Calculated properties

We ran r²SCAN+rVV10 on one HF molecule on free-standing monolayer 1H-MoS2 with a vacancy of one Mo and three of its S neighbours (cut from the upper face) (physisorbed on the top face, at its minimum) (remark: the defect has reconstructed, with an atom moved to another site; the molecule can also react with the sheet) and found that its shortest contact distance d_min from H in the molecule to Mo in the sheet is 3.20 Å, its intramolecular F-H bond length is 0.937 Å, its maximal single-atom displacement in the host sheet is 0.02 Å and its net spin moment is 0.00 Bohr magnetons.